We ran r2SCAN+rVV10 on a free-standing (001) slab of tetragonal (P42/nmc) HfO$_{2}$ with 6 cation layers (indexed with a = 3.6 Å, b = 3.6 Å, c = 5.2 Å, 1 × (O → 2 F) per 25 Å² surface cell on each side) (remark: not checked against measurements; the film left that phase as it relaxed, and what it became depends on the search) and found that its (d_1,2 − d$_{bulk}$)/d$_{bulk}$ for cation planes numbered from the surface (mean over both sides of the slab) is 3.1 %, its (d_2,3 − d$_{bulk}$)/d$_{bulk}$ for cation planes numbered from the surface (mean over both sides of the slab) is 3.1 % and its (d_3,4 − d$_{bulk}$)/d$_{bulk}$ for cation planes numbered from the surface (mean over both sides of the slab) is 3.1 %.
We ran r2SCAN+rVV10 on a substrate-free (0001) slab of 4 cation planes cut from hexagonal La$_{2}$O$_{3}$ (space group P-3m1) (indexed on a 3.9 × 3.9 × 6.1 Å cell, 2×2 supercell, 2 extra O per face bound as peroxide, per 53 Å² cell) (remark: not checked against measurements) and found that its (d_1,2 − d$_{bulk}$)/d$_{bulk}$ for cation planes numbered from the surface (mean over both sides of the slab) is 13.6 % and its (d_2,3 − d$_{bulk}$)/d$_{bulk}$ for cation planes numbered from the surface (mean over both sides of the slab) is 0.9 %.
We ran r2SCAN+rVV10 on a free-standing (001) film of 10 cation layers cut from rutile (P42/mnm) TiO2 (2×2 cell, with 3 × (O added as a peroxide) on each face per 84 Å² cell) (remark: not checked against measurements) and found that its (d_1,2 − d$_{bulk}$)/d$_{bulk}$ for cation planes numbered from the surface (mean over both sides of the slab) is -28.7 %, its (d_2,3 − d$_{bulk}$)/d$_{bulk}$ for cation planes numbered from the surface (mean over both sides of the slab) is 25.1 %, its (d_3,4 − d$_{bulk}$)/d$_{bulk}$ for cation planes numbered from the surface (mean over both sides of the slab) is -19.2 %, its (d_4,5 − d$_{bulk}$)/d$_{bulk}$ for cation planes numbered from the surface (mean over both sides of the slab) is 18.6 % and its (d_5,6 − d$_{bulk}$)/d$_{bulk}$ for cation planes numbered from the surface (mean over both sides of the slab) is -17.0 %.
We ran r2SCAN+rVV10 on a free-standing (101) film of 5 cation layers cut from tetragonal (P42/nmc) Hf0.5Zr0.5O2 (indexed on a 3.6 × 3.6 × 5.2 Å cell, Hf and Zr in alternate planes, with 1 × (3 O replaced by 2 N) on each face per 45 Å² cell) (remark: not checked against measurements; it may have no barrier to the lower form; only metastable) and found that its relative change in interlayer spacing from the bulk value for cation layers 1 and 2 (layer 1 at the face with the higher vacuum level) is -1.0 %, its relative change in interlayer spacing from the bulk value for cation layers 2 and 3 (layer 1 at the face with the higher vacuum level) is 1.1 %, its relative change in interlayer spacing from the bulk value for cation layers 3 and 4 (layer 1 at the face with the higher vacuum level) is 1.7 % and its relative change in interlayer spacing from the bulk value for cation layers 4 and 5 (layer 1 at the face with the higher vacuum level) is -2.8 %.